First-principles data

Q: What does PBEsol ΔSCF on r2SCAN+rVV10 geometries give for a surface Ge atom (bonded to 3 Ge, and to F of the adsorbate; 0.1 Å below the adsorbate-free surface's top heavy atom) beside reacted F2 (split into HF (with H from the slab, with no bond to the surface) and F (on Ge)) on Ge(100)-(2×1):H with H–Ge–Ge–H dimers (adsorption density 0.78 nm⁻²) (remark: a 3p hole stands in for the 3d one; other products may be lower)?
A: The binding energy Eb of the germanium 3d5/2 level with respect to the vacuum level of the surface without adsorbates (calibrated to one measured line) is 34.43 eV and the Ge 3d5/2 chemical shift referenced to the substrate's own Ge 3d5/2 line is 0.72 eV.